Crystal  Case  Theory  Rh-P distance [Å]
gaseous Rh(PMe3)⁺  triplet, cation of: (trimethylphosphine)rhodium  ωB97X-D3(BJ)  2.274